Computed values

When YZrO2N (P63cm) is calculated with the RPA on formation and cohesion (on r²SCAN's orbitals), the RPA cohesive energy is 7.09 eV atom⁻¹. We ran the RPA on formation and cohesion (on r²SCAN's orbitals) on zircon-type ZrSiO4 and found that its RPA cohesive energy is 6.78 eV atom⁻¹. We ran the RPA on formation and cohesion (on r²SCAN's orbitals) on Sr2ScO3Cl (No. 12) and found that its RPA cohesive energy is 5.50 eV atom⁻¹ and its random-phase-approximation (RPA) formation energy is -3.28 eV atom⁻¹. We ran the RPA on formation and cohesion (on r²SCAN's orbitals) on pentlandite Co9S8 and found that its RPA cohesive energy is 3.91 eV atom⁻¹. Measurements on it find a cohesive energy of 4.23 eV per atom.